Calculated properties

| formula | symmetry | system | theory | result |
|---|---|---|---|---|
| Hf₃ZrBi₂P₂(11-20) slab | P3m1 | 7.6 Å film | r2SCAN | mean nearest-neighbor separation 2.613 angstrom; vertical distance between the film's topmost and bottommost nuclei 6.501 angstrom; minimum nearest-neighbour distance 2.472 angstrom |
| CdMn₂Br₆ | - | S substitutional on Br in a sheet, 1 in 24 | GAM | electron affinity χ 5.98 eV |